* CrRb2Cl4 in I4/mmm, (100) facet, 7.4 Å thick film: PBEsol surface formation energy 0.23 J m-2
* CsCl-type AlOs, (110) facet, 6.4 Å thick film: SevenNet-l3i5 (machine-learned potential) surface formation energy 2.22 J m-2
* Cu5Ge in C2/m, (100) surface, 15.3 Å film: SG4 (remark: doubtful: it includes the strain energy of another functional's geometry) surface formation energy 1.67 J m-2
* RbLi2F3 in Immm, (100) surface, 3.8 Å film: HSE06 surface formation energy 0.36 J m-2
* NiGe2 in Fm-3m, (110) facet, 10.0 Å thick film: r²SCAN surface formation energy 0.92 J m-2
* tetragonal FeSi2, (001) facet, 20.4 Å thick film: r2SCAN+rVV10 surface formation energy 2.53 J m-2
* Pd6Ca2Si in R-3m, (0001) facet, 10.1 Å thick film: PET-OMat-S (machine-learned potential) (remark: doubtful) surface formation energy 1.02 J m-2
* Zn3AuSr in I4mm, (100) facet, 8.5 Å thick film: PBEsol surface formation energy 0.91 J m-2
* Rh4CrTi5 in P4/mmm, (110) facet, 6.3 Å thick film: MACE-MPA-0 (machine-learned potential) surface formation energy 1.92 J m-2
* Sc6PAs5 in C2/m, (010) facet, 5.7 Å thick film: PET-OMat-S (machine-learned potential) surface formation energy 1.35 J m-2
* NbV2Mo in P4/mmm, (110) surface, 6.5 Å film: HSE12 (remark: doubtful: it includes the strain energy of another functional's geometry) surface formation energy 2.81 J m-2
* CuSc3Mg2 in P4/mmm, (110) facet, 9.2 Å thick film: r²SCAN surface formation energy 1.20 J m-2